With r2SCAN+rVV10, we obtain for the band of the bend of NH bonded to Hf and Si (one mode per cell) at the reacting site after the step N-H* + HfCl4 → N-HfCl3* + HCl on α-cristobalite SiO2(101) with 4.9 NH2 per nm² (1.6 nm² cell) (remark: one of several forms of this termination; the product may have lower forms) a share of the named motion in the band of 78 %.
With r2SCAN+rVV10, we obtain for the band of the bend of OH bonded to Si (the highest in wavenumber of 3 such; 2 modes per cell) on a-Si2N2O surface model with a mixed termination of NH2 at 1.7/nm², OH at 3.4/nm² and NH at 3.4/nm² (cell area 1.2 nm²) (remark: one small patch, and a learned potential made the glass) a share of the named motion in the band of 67 %.
Calculations on the band of the twist of CH2 bonded to two C (mixed with the twist of CH2 bonded to C and Si; one mode per cell) at the reacting site after the step Si-H* + Si(nPr)Cl3 → Si-Si(nPr)Cl2* + HCl on hydrogen-terminated silicon (100)-(2×1) with one hydrogen atom at each end of every dimer (cell area 1.2 nm²) with r2SCAN+rVV10 (remark: the product may have lower forms) yield a share of the named motion in the band of 64 %.
With r2SCAN+rVV10, we obtain for the band of the rock of CH3 bonded to Si (the higher in wavenumber of 2 such; 3 modes per cell) at the reacting site after the step O-H* + SiMe2(NMe2)2 → O-SiMe2(NMe2)* + HNMe2 on hydroxylated (-111)-oriented monoclinic HfO2 surface with 2.3 × 10¹⁴ terminal and 2.3 × 10¹⁴ bridging OH per cm² (cell area 1.3 nm²) (remark: the product may have lower forms) a share of the named motion in the band of 72 %.
With r2SCAN+rVV10, we obtain for the band of the rock of CH3 bonded to C (the higher in wavenumber of 2 such; 3 modes per cell) at the reacting site after the step O-H* + Hf(MeCp)2Me(OMe) → O-Hf(MeCp)2(OMe)* + CH4 on hydroxylated α-Al2O3(0001) (15.3 bridging OH/nm²) (cell area 1.4 nm²) (remark: the product may have lower forms) a share of the named motion in the band of 54 %.
With r2SCAN+rVV10, we obtain for the band of the rock of NH2 bonded to Si (the lower in wavenumber of 2 such; one mode per cell) at the reacting site after the step N-H* + HfCp(NMe2)3 → N-Hf(C5H5)(NMe2)2* + HNMe2 on β-Si3N4(0001) with 6.0 NH2 and 6.0 NH per nm² (1.5 nm² cell) (remark: the product may have lower forms; less sure, as it couples to atoms that were held) a share of the named motion in the band of 78 %.
Calculations on the band of the skeletal bend at N bonded to two C and Hf (mixed with the skeletal bend at Hf bonded to three N and O; rock of CH3 bonded to C; 2 modes per cell) at the reacting site after the step O-H* + Hf(NEtMe)4 → O-Hf(NEtMe)3* + HNEtMe on OH/H-terminated Ge(100)-(2×1) (one of each per dimer, all OH on the same side of the dimer row) (cell area 1.3 nm²) with r2SCAN+rVV10 (remark: the product may have lower forms) yield a share of the named motion in the band of 32 %.
Calculations on the band of the Hf-Si stretch of Si bonded to three Ge and Hf (mixed with the motion of the slab's own bonds; Hf-Cl stretch of Cl bonded to Hf; one mode per cell) at the reacting site after the step Si-H* + HfCl4 → Si-HfCl3* + HCl on H-terminated Si0.5Ge0.5(100)-(2×1) (one H per dimer atom) (cell area 1.2 nm²) with r2SCAN+rVV10 (remark: one random arrangement of the alloy; the product may have lower forms; less sure, as it couples to atoms that were held) yield a share of the named motion in the band of 45 %.
With r2SCAN+rVV10, we obtain for the band of the bend of SiH bonded to three C (mixed with the motion of the slab's own bonds; skeletal bend at C bonded to four Si; the 2nd highest in wavenumber of 3 such; 8 modes per cell) at the reacting site after the step SiH4(g) → SiH3* + H* (at two bonded surface atoms (bare Si and bare C)) on otherwise H-covered 4H-SiC(11-20) (1.1 nm² cell) (remark: the product may have lower forms; less sure, as it couples to atoms that were held) a share of the named motion in the band of 74 %.
With r2SCAN+rVV10, we obtain for the band of the wag of CH2 bonded to C and S (mixed with the rock of CH3 bonded to C; one mode per cell) at the reacting site after the step EtSH → SEt* + H* (EtSH dissociates at a bond to H) on bare Co(0001) (0.8 nm² cell) (remark: the product may have lower forms) a share of the named motion in the band of 74 %.
Calculations on the band of the rock of SiH2 bonded to two Si (mixed with the wag of H bonded to two Si; motion of the slab's own bonds; the higher in wavenumber of 2 such; one mode per cell) at the reacting site after the step Si2H6(g) → Si2H5* + H* (at the two atoms of one dimer (bare Si and bare Si)) on clean Si0.75Ge0.25(001)-2×1 (2.4 nm² cell) with r2SCAN+rVV10 (remark: the product may have lower forms) yield a share of the named motion in the band of 26 %.
Calculations on the band of the skeletal bend at N bonded to two C, Hf and Ru (mixed with the rock of CH3 bonded to N; the higher in wavenumber of 2 such; 2 modes per cell) at the reacting site after the step Hf(NMe2)4 → Hf(NMe2)3* + NMe2* on bare Ru(0001) (1.0 nm² cell) with r2SCAN+rVV10 (remark: the product may have lower forms) yield a share of the named motion in the band of 34 %.
With r2SCAN+rVV10, we obtain for the band of the rock of NH2 bonded to Ga (mixed with the wag of NH2 bonded to Ga; the 2nd highest in wavenumber of 3 such; 4 modes per cell) on NH2/NH3-terminated GaN(0001) (3:1 ratio, all surface Ga atoms capped) (cell area 1.0 nm²) (remark: the slab has an unscreened polarization field) a share of the named motion in the band of 75 %.
With r2SCAN+rVV10, we obtain for the band of the wag of NH2 bonded to Al and N (one mode per cell) at the reacting site after the step N2H4(g) → N2H3* + H* (at two bonded surface atoms (bare Al and bare N)) on clean AlN(10-10) (cell area 1.2 nm²) (remark: the product may have lower forms) a share of the named motion in the band of 79 %.
With r2SCAN+rVV10, we obtain for the band of the bend of OH bonded to Ta (the 2nd highest in wavenumber of 3 such; 2 modes per cell) on amorphous Ta2O5 with 4.7 OH/nm² (cell area 1.3 nm²) (remark: one small patch, and a learned potential made the glass) a share of the named motion in the band of 73 %.
Calculations on the band of the wag of CH2 bonded to C and S (mixed with the rock of CH3 bonded to C; one mode per cell) at the reacting site after the step EtSH → SEt* + H* (EtSH dissociates at a bond to H) on bare Mo(110) (1.1 nm² cell) with r2SCAN+rVV10 (remark: the product may have lower forms) yield a share of the named motion in the band of 69 %.